Calculated properties

(31$\bar{1}$)-oriented Bi$_4$Rh$_3$ surface (C2/m) by r2SCAN+rVV10 → surface energy γ 0.9 J/m²
BaLa2O4 (Fd-3m), (311) surface by DFT-r2SCAN → surface energy γ 0.8 J/m²